DFT results

Formula & Space group & Case & measured & Method & Remark & Result \\
\hline
Mg2CdCaSe4 & Cm & - & - & GGA-PBEsol & doubtful & direction-averaged hole mass m_h (harmonic mean) 1.507 m_e \\
ordered Hf0.25Ti0.75O2 & Immm, orthorhombic & +1.5% [010] uniaxial strain, lateral dimensions fixed & - & GGA-PBE & - & direction-averaged hole mass m_h (harmonic mean) 3.231 m_e; energy relative to the unstrained structure 3.148 meV atom⁻¹; uniaxial normal stress (compression negative) 5.886 GPa \\
CdK2F2I2 & P4/mmm, tetragonal & - & - & LDA & - & direction-averaged hole mass m_h (harmonic mean) 0.685 m_e \\
ordered Sn0.125Si0.875C & P3m1, trigonal & strained +6.75% in shear between [11-20] and [0001] & - & GGA-PBE & - & direction-averaged hole mass m_h (harmonic mean) 0.637 m_e; energy relative to the unstrained structure 20.93 meV atom⁻¹; τ 8.822 GPa \\
AlCdS2Cl & P2/m, monoclinic & - & - & LDA & - & direction-averaged hole mass m_h (harmonic mean) 0.777 m_e \\
Li8GeO6 & R-3, rhombohedral & (0001) in-plane biaxial strain of -0.8% & - & GGA-PBEsol & doubtful & direction-averaged hole mass m_h (harmonic mean) 2.323 m_e \\
orthorhombic MgSiN2 & Pna21 & -2% biaxial strain in the (100) plane & - & GGA-PBEsol & - & direction-averaged hole mass m_h (harmonic mean) 1.367 m_e; energy relative to the unstrained structure 9.560 meV atom⁻¹; avg. in-plane stress (+ = tension) -7.136 GPa \\
ordered CuScS1.5Se0.5 & C2, monoclinic & pressurized to 1 GPa & - & GGA-PBEsol & - & direction-averaged hole mass m_h (harmonic mean) 1.466 m_e \\
TiSnPb2O6 & Pmm2, orthorhombic & strained +2.25% in shear between [100] and [001] & - & GGA-PBEsol & doubtful & direction-averaged hole mass m_h (harmonic mean) 0.579 m_e \\
In2HgSe4 & I-4, tetragonal & - & - & GGA-PBE & - & direction-averaged hole mass m_h (harmonic mean) 0.195 m_e \\
ordered SrHf0.5Zr0.5O3 & P4/mmm, tetragonal & - & - & GGA-PBE & doubtful & direction-averaged hole mass m_h (harmonic mean) 1.285 m_e \\
SnGeO4 & Pmn21 & +0.5% uniaxial strain along [100] & - & LDA & - & direction-averaged hole mass m_h (harmonic mean) 1.381 m_e; energy relative to the unstrained structure 0.257 meV atom⁻¹; uniaxial normal stress (compression negative) 1.695 GPa \\
TiO2 & P6422 & - & TiO2 (anatase, I41/amd): hole mass = 0.8 m_e (298 K) & GGA-PBEsol & doubtful & direction-averaged hole mass m_h (harmonic mean) 1.648 m_e \\
PbSnNa2I6 & P4/m, tetragonal & - & - & GGA-PBE & - & direction-averaged hole mass m_h (harmonic mean) 0.172 m_e \\
FeBi2ScO6 & R3, rhombohedral & - & - & GGA-PBE & doubtful & direction-averaged hole mass m_h (harmonic mean) 3.086 m_e \\
AlGa2N3 & P3m1, trigonal & +2.4% [11-20] uniaxial strain, lateral dimensions fixed & - & LDA & - & direction-averaged hole mass m_h (harmonic mean) 0.630 m_e; energy relative to the unstrained structure 7.052 meV atom⁻¹; uniaxial normal stress (compression negative) 8.578 GPa \\
Cd2CaP2 & P-3m1, trigonal & (0001) in-plane biaxial strain of -2% & - & GLLB-SC & - & direction-averaged hole mass m_h (harmonic mean) 0.248 m_e \\
ZnPb2O3 & C2/m, monoclinic & - & - & GGA-PBEsol & doubtful & direction-averaged hole mass m_h (harmonic mean) 1.040 m_e \\
Bi4PO4I & C2/m & -0.75% biaxial strain in the (001) plane & - & revPBE+D3(BJ) & doubtful: the gap is so narrow that the bands may be inverted & direction-averaged hole mass m_h (harmonic mean) 0.392 m_e \\
CuAu-ordered InCuS2 & - & - & InCuS2 (roquesite, I-42d): hole mass = 1.3 m_e (Hall effect) & r²SCAN & - & direction-averaged hole mass m_h (harmonic mean) 0.223 m_e; Hill shear modulus 27.17 GPa; Young's modulus E in the Hill approximation 72.65 GPa; C11 124.0 GPa; C12 38.39 GPa \\
ordered CdS0.8Se0.2 & R3m, rhombohedral & pressurized to 4 GPa & - & vdW-DF-C09 & - & direction-averaged hole mass m_h (harmonic mean) 0.332 m_e \\
Ga3PAs2 & P3m1, trigonal & - & - & GGA-PBEsol & - & direction-averaged hole mass m_h (harmonic mean) 0.115 m_e; Hill shear modulus 46.32 GPa; Young's modulus E in the Hill approximation 115.0 GPa; C11 143.5 GPa; C12 43.18 GPa \\
HfPN3 & Amm2 & - & - & vdW-DF-cx & doubtful & direction-averaged hole mass m_h (harmonic mean) 0.854 m_e \\
InCu2ScO4 & P312, trigonal & - & - & GGA-PBE & - & direction-averaged hole mass m_h (harmonic mean) 3.547 m_e \\
51R-SiC & R3m & +1.6% biaxial strain in the (0001) plane & unstrained SiC (6H, P63mc): hole mass = 1 m_e & GGA-PBE & - & direction-averaged hole mass m_h (harmonic mean) 0.507 m_e; energy relative to the unstrained structure 9.273 meV atom⁻¹; avg. in-plane stress (+ = tension) 8.654 GPa \\
cubic perovskite GeTiO3 & - & - & - & LDA & doubtful & direction-averaged hole mass m_h (harmonic mean) 1.414 m_e \\
BiLiCs2Br6 & Fm-3m, cubic & uniaxial strain ∥ [111]: +1% & - & GLLB-SC & - & direction-averaged hole mass m_h (harmonic mean) 1.576 m_e \\
Ba2As2O5 & P21/c & - & - & GGA-PBE & doubtful & direction-averaged hole mass m_h (harmonic mean) 3.231 m_e \\
GaY5N6 & P-6m2, hexagonal & - & - & GGA-PBEsol & - & direction-averaged hole mass m_h (harmonic mean) 0.304 m_e; Hill shear modulus 43.75 GPa; Young's modulus E in the Hill approximation 118.6 GPa; isotropic Poisson ratio (VRH) 0.356 \\
ordered Mg0.5Hg0.5In2S4 & F-43m, cubic & - & - & GGA-PBEsol & - & direction-averaged hole mass m_h (harmonic mean) 1.145 m_e \\
Li3TlH8N4 & I-4, tetragonal & - & - & GGA-PBEsol & - & direction-averaged hole mass m_h (harmonic mean) 2.756 m_e \\
SiGe & P21/m & - & - & r²SCAN & - & direction-averaged hole mass m_h (harmonic mean) 0.155 m_e \\